Calculated properties

We ran LAK on r2SCAN geometries on an O atom (bonded to 2 In and 1 Ga; 3.02 Å from the defect) at interstitial H (charge -1; as a hydroxyl; nearest metals Ga at 2.4 Å, Ga at 2.4 Å, Zn at 2.6 Å, Zn at 3.1 Å and Zn at 3.1 Å) in amorphous InGaZnO$_{4}$ (remark: such values missed their lab check; a learned potential made the glass; metals trap two of the electrons, and in HSE06 such forms are almost never as stable as charge +1; includes a lasting rearrangement of the glass) and found that its quadrupole coupling C_Q of ¹⁷O is 4.94 MHz.
We ran harmonic transition-state theory on RPBE//rev-vdW-DF2 on CH$_{3}$C(CH)O* dissociation to CH$_{3}$CCH* + O* on the RhAl(110) surface exposing both Al and Rh and found that its log10 of the forward rate constant in s⁻¹ (200 °C) is 3.4, its log10 of the forward rate constant in s⁻¹ (300 °C) is 5.1, its log10 of the forward rate constant in s⁻¹ (400 °C) is 6.3 and its log10 of the backward rate constant in s⁻¹ (300 °C, per site at unit coverages) is 0.5.
We ran r2SCAN+rVV10//PBE0-D3(BJ) on the gas-phase reaction Ru(EtCp)(dmpd) → Ru(cyclo[C(CH2)CHCHCHCH])(dmpd) + CH3 (dmpd: 2,4-dimethylpentadienyl) (remark: not checked against measurements) and found that its reaction enthalpy at 298 K is 298.5 kJ/mol.
When the etch reaction InF3(s) + HCl(g) → InF2Cl(g) + HF(g) of bulk InF3 (R-3c) is calculated with RPBE//r2SCAN+rVV10 (remark: only r2SCAN+rVV10 has a lab check's verdict), the overall reaction energy per atom removed is 1.35 eV.
When the aqueous conversion of [Hf(C3H2O4)2(H2O)3] (distorted pentagonal bipyramidal, singlet, ligand bound by 4 carboxyl O) to [Hf(C3H2O4)(C3H3O4)(OH)(H2O)2] (pentagonal bipyramidal, singlet, ligand bound by 4 carboxyl O, protonated at carboxyl O) (balanced by liquid water; ligand, in any protonation state: malonate) is calculated with PBE0-D3(BJ)/SMD//B3LYP-D4 with no outer waters (remark: not checked against measurements), the standard Gibbs energy change at 25 °C is 5.9 kJ/mol.
We ran PBEsol ΔSCF on r2SCAN+rVV10 geometries on a surface Hf atom (bonded to 5 O and N, and to O of the adsorbate; 1.2 Å below the adsorbate-free surface's top heavy atom) beside reacted acetic acid (split into C2H3O2 (on Hf) and H (on N)) on amine-functionalized monoclinic HfO$_{2}$(001) bearing 3.8 bridging NH$_{2}$ and 3.8 bridging OH groups per square nanometer (areal coverage of 0.95 per square nanometer) (remark: its lab check passed, but had no case like this; the surface is metastable, as it has a lower form; its calibration, in a metal, may not carry over; other products may be lower; less sure for a transition metal in a compound) and found that its core-level Hf 4f7/2 binding energy (from the vacuum level of the adsorbate-free surface, calibrated to one measured line) is 20.43 eV.
We ran transition-state theory on r2SCAN+rVV10 on the reaction O-H* + O-HfCl3* → (O)2HfCl2* + HCl (later ligand exchange; following O-H* + HfCl4 → O-HfCl3* + HCl; the grafted Hf is bonded to two O and one OH of the surface) on hydroxylated m-ZrO$_{2}$(-111), OH_br density = 4.5 nm⁻² (br = bridging) (periodic surface cell, 1.33 nm²) (remark: this method missed its lab check on barriers; the products lie above the transition state; the saddle may be that of another motion) and found that its log10 of the rate constant of crossing the barrier in s⁻¹ (100 °C) is -7.2, its log10 of the rate constant of crossing the barrier in s⁻¹ (200 °C) is -2.8, its log10 of the rate constant of crossing the barrier in s⁻¹ (300 °C) is 0.1 and its log10 of the rate constant of crossing the barrier in s⁻¹ (400 °C) is 2.1.
When reacted AlEt3 (split into C4H10Al (on Co) and C2H5 (on Co)) on adsorbate-free Co (0001) facet (areal coverage of 1.19 per square nanometer) is calculated with r2SCAN on r2SCAN+rVV10 geometries (remark: other products may be lower), the work function with the adsorbate is 3.99 eV.
When the reaction MoO2Br2 → MoO2Br* + Br* at a full inhibitor layer of bis(dimethylamino)dimethylsilane (bound by SiMe2(NMe2)2 → SiC4H12N* + C2H6N*; 1.1 per nm²), less one molecule per cell, on bare TiN(100) (1.78 nm² cell) is calculated with optB88-vdW//r2SCAN+rVV10 (remark: not checked against measurements; its electronic state is in doubt), the transition-state energy (relative to the separated reactants) is -3.93 eV, the activation barrier (from the adsorbed state) is 0.66 eV, the shift of the transition-state energy by the inhibitor (inhibited less uninhibited surface, each at its best site) is -0.22 eV and the reaction energy (from the separated reactants to the adsorbed products) is -4.07 eV.
When the reaction PH3(g) + H* → PH2* + H2(g) (exchange with a surface group; the two bonds swap partners) at a surface Si atom at a step's edge on H-terminated Si(001)-(2×1) with nonrebonded SB steps (periodic surface cell, 4.73 nm²) is calculated with HSE06-D3(BJ)//r2SCAN+rVV10 (remark: not checked against measurements), the activation barrier (from the adsorbed state) is 2.18 eV, the transition-state energy (relative to the separated reactants) is 1.89 eV, the reverse barrier (from the adsorbed products) is 2.16 eV and the overall barrier (largest rise from any state to a later one, desorption included) is 2.18 eV.
We ran r2SCAN+SOC + Boltzmann transport with a constant mean free path on D019 MoRh$_{3}$ (crystal structure from r2SCAN) (remark: not checked against measurements) and found that its transverse orbital magnetoresistance Δρ/ρ (averaged over three axes, with field times mean free path at 100 T nm) is 1.2 %, its transverse orbital magnetoresistance Δρ/ρ (averaged over three axes, with field times mean free path at 1000 T nm) is 37 %, its longitudinal orbital magnetoresistance Δρ/ρ (averaged over three axes, with field times mean free path at 100 T nm) is 0.30 % and its longitudinal orbital magnetoresistance Δρ/ρ (averaged over three axes, with field times mean free path at 1000 T nm) is 6.1 %.
When Os on V(100) in pseudomorphic registry is calculated with r2SCAN+rVV10 in VASP (remark: this method missed its lab check on wetting; the slab's magnetism may be an artefact), the binding energy per atom of the first monolayer against free atoms (positive if bound) is 8.86 eV and the energy per atom to bury the first monolayer under the substrate's top layer is -0.67 eV.
We ran HSE06-D3(BJ)//r2SCAN+rVV10 on the reaction O-H* + AlMe3 → O-AlMe2* + CH4 (AlMe3 = trimethylaluminium) on model native oxide of Cu: Cu$_{2}$O(100), bridging OH coverage 5.6 per nm² (simulation cell cross-section 1.43 nm²) (remark: not checked against measurements) and found that its reaction energy (from the separated reactants to the adsorbed products) is -2.37 eV, its reaction energy (from the separated reactants to the separated products) is -2.06 eV, its reaction energy (from the separated reactants to the separated products, with the surface annealed) is -2.34 eV and its desorption energy of the gaseous product is 0.31 eV.
When the gas-phase reaction GaF3(PH3) → GaF3 + PH3 is calculated with a collision-limit estimate on ωB97M(2)//PBE0-D3(BJ) (remark: not checked against measurements), the log10 of an upper bound on the high-pressure rate constant in s⁻¹ (200 °C) is 7.6, the log10 of an upper bound on the high-pressure rate constant in s⁻¹ (300 °C) is 9.2 and the log10 of an upper bound on the high-pressure rate constant in s⁻¹ (400 °C) is 10.4.
We ran r2SCAN-D4/SMD//B3LYP-D4 with 12 explicit outer waters on the aqueous-phase ligand exchange [Cu(H$_{2}$O)$_{4}$]⁺ + SO$_{4}$²⁻ → [Cu(SO$_{4}$)(H$_{2}$O)$_{2}$]⁻ + 2 H$_{2}$O (ligand, in any protonation state: sulfate) (remark: the same calculation in ωB97M-V/SMD missed its lab check; the method's mean absolute error on like measurements is 1.9 log units) and found that its log10 of the binding constant at 25 °C is 3.7.
We ran r2SCAN on V_O–F complex near the a-SiO$_{2}$/a-InGaZnO$_{4}$ interface (0.8 angstroms inside the InGaZnO$_{4}$ (amorphous) from interface 1) (remark: one site in one model; a lower structure may be missing; includes a wider rearrangement of the stack; not checked against measurements) and found that its binding energy (positive if bound) relative to interstitial F 3.8 Å into the amorphous SiO2 (Fermi level at the VBM of amorphous InGaZnO4) is 2.88 eV.
When a periodic (111) heterostructure of alternating B1-phase MgO and BeO layers (4 and 2 cation planes in turn, stress-free, space group Cm, pseudocubic axes a ≤ b ≤ c, single domain at 0 K and fixed strain) is calculated with PBEsol (remark: not checked against measurements; the rock-salt cell is partly reconstructed; functionals give different space groups; r2SCAN+rVV10 misses the rise in permittivity seen in real (Be,Mg)O films), the permittivity between fields of ±1 MV/cm (normal to the layers) is 10.2, the polarization induced by 1 MV/cm (normal to the layers) is 0.81 μC/cm² and the energy density stored at 1 MV/cm (normal to the layers) is 0.41 J/cm³.
We ran r2SCAN+rVV10 on polar orthorhombic (Pca21) ZrO2 with La on 6.25% of the cation sites and compensating vacancies on 1.56% of the O sites ((001) film at -3% biaxial strain, one quasi-random Zr30La2O63 cell, single domain, axis 1 the long one and 3 along the polarization as counted from fluorite) (remark: not checked against measurements; functionals disagree widely) and found that its piezoelectric constant e33 is -0.53 C/m².
We ran r2SCAN on a bromine-on-oxygen substitution (Br$_{O}$) in corundum (aluminium oxide) (total magnetic moment 1 μB for q = 0 and 0 μB for q = -1) (remark: one charge is never the lowest (negative U); this method missed its lab check) and found that its transition level above valence band (0/-1) is 6.61 eV and its transition level below conduction band (0/-1) is 0.54 eV.
When a C atom (bonded to 2 H and 2 C; one of 2 alike) of intact adsorbed BuNH2 on amorphous Si$_{3}$N$_{4}$ with NH$_{2}$ and NH surface densities of 4.3 and 4.3 nm⁻², respectively (areal coverage of 0.86 per square nanometer) is calculated with PBEsol ΔSCF on r2SCAN+rVV10 geometries (remark: not checked against measurements; one small patch, and a learned potential made the glass; the surface is metastable, as it has a lower form; a bond of the surface opens), the core-level C 1s binding-energy shift (relative to C bonded to 2 H and 2 C in gaseous BuNH2, 1.52 and 1.52 Å from its heavy neighbours) is -0.59 eV.
We ran r2SCAN on an O atom (bonded to 2 In and 1 Ga; 2.47 Å from the defect) at an O vacancy (charge 0; the missing O was bonded to 1 In and 2 Ga; nearest metals Ga at 1.6 Å, Ga at 1.6 Å, In at 2.1 Å, Zn at 3.2 Å and In at 3.2 Å) in amorphous phase of In-Ga-Zn-O with 2:1:1 cation stoichiometry (remark: not checked against measurements; a learned potential made the glass; with the core hole its sign may differ) and found that its initial-state O 1s binding-energy shift (relative to its element's mean in the defect-free film) is -0.04 eV and its initial-state O 1s binding-energy shift (relative to the same atom without the defect) is 0.05 eV.
We ran rev-vdW-DF2 on HI on the Si-terminated PtSi(011) surface (axes b < a < c) (remark: some starts fell apart, so it may be short-lived) and found that its I-H bond length within the adsorbate is 1.64 Å.
When gaseous SiH2(vinyl)⁺ (singlet, cation of: dihydrido(vinyl)silicon) is calculated with ωB97X-D3(BJ), the Si-H distance (center to ligand) is 1.469 Å, the Si-C distance (center to ligand) is 1.779 Å, the smallest C-Si-H angle is 118 degrees, the largest C-Si-H angle is 123 degrees and the H-Si-H angle is 119 degrees.
We ran LAK on r2SCAN geometries on a Ga atom (neighbours O at 1.83, 1.83, 1.84 and 1.88 Å; nearest metal Zn at 3.06 Å; 2.4 Å from the defect) at interstitial H (charge +1; as a hydroxyl; nearest metals Ga at 2.4 Å, Zn at 2.5 Å, Zn at 2.5 Å, Zn at 2.6 Å and Zn at 2.8 Å) in amorphous gallium zinc oxide with an atomic Ga:Zn ratio of 1:2 (remark: such values missed their lab check; a learned potential made the glass; includes a lasting rearrangement of the glass) and found that its quadrupole coupling C_Q of ⁷¹Ga is 11.5 MHz and its field-gradient asymmetry η is 0.11.